{"compound": "Cs1 F6 Hf1 Na1", "space_group": "No. 216", "method": "DFT-HSE06", "theoretical energy gap [eV]": 9.45}
{"compound": "Pd7Ga3", "space_group": "C2/m", "method": "DFT-PBE", "theoretical energy gap [eV]": 0.00}
{"compound": "Cu1 Mg1 N1", "space_group": "No. 139", "method": "DFT-HSE06", "theoretical energy gap [eV]": 1.54}
{"compound": "In1 Li2 Sb1", "space_group": "No. 225", "method": "DFT-HSE06", "theoretical energy gap [eV]": 0.00}
{"compound": "Ag1 F4 Pd1", "space_group": "No. 12", "method": "DFT-r2SCAN", "theoretical energy gap [eV]": 0.34}
{"compound": "antifluorite sodium oxide", "method": "evGW0", "theoretical energy gap [eV]": 4.92}
{"compound": "RbSbF6", "space_group": "Fm-3m", "method": "DD-r²SCANH with spin-orbit coupling", "theoretical energy gap [eV]": 13.73}
{"compound": "K₂SnF₆ (potassium hexafluorostannate)", "space_group": "No. 14", "method": "DFT-HSE06", "theoretical energy gap [eV]": 7.94}
{"compound": "Ir1 P1 Sb1", "space_group": "No. 7", "method": "DFT-HSE06", "theoretical energy gap [eV]": 1.17}
{"compound": "Cu2 K2 Se4 Ti1", "space_group": "No. 132", "method": "DFT-HSE06", "theoretical energy gap [eV]": 2.18}
{"compound": "BCl₃ (boron trichloride)", "space_group": "No. 176", "system": "spin polarisation off", "method": "r²SCAN+rVV10", "theoretical energy gap [eV]": 4.94}
{"compound": "Ca2 Cu1 S4 Y1", "space_group": "No. 38", "method": "DFT-HSE06", "theoretical energy gap [eV]": 2.10}